Calculated properties

When BiSbS2F2 [Pmn21] is calculated with rVV10 (remark: doubtful: the cell and its end members may not have kept one structure), the ΔE_mix vs. Pnma BiSF and Pnma SbSF is 3.084 meV atom⁻¹. We ran LDA on monoclinic BiSb₃S₄F₄ [No. 6] (remark: doubtful: the cell and its end members may not have kept one structure) and found that its ΔE_mix vs. Pnma BiSF and Pnma SbSF is 2.084 meV atom⁻¹.